Formula & Space group & Case & Method & Remark & ²⁷Al isotropic hyperfine coupling constant [MHz] & b(²⁷Al) = (A$_{∥}$ − A$_{iso}$)/2 [MHz] \\
\hline
alpha-Al2O3 & R-3c & C on Al's site next to N on O's site, charge -1, spin 1/2, about C1 symmetry, nucleus: Al with 6 O at 1.75 to 2.12 Å, 3.15 Å from the atom with the most spin & PBEsol on HSE06 geometries & this charge is never the stable one; the isotropic part lacks core polarization & 24.7 & 1.54 \\
AlN & - & N$_{Al}$, charge -3, spin 1/2, about C1 symmetry, nucleus: Al with 4 N at 1.81 to 1.90 Å, 2.33 Å from the atom with the most spin & hybrid DFT (HSE06) & the isotropic part lacks core polarization & 4.73 & 2.13 \\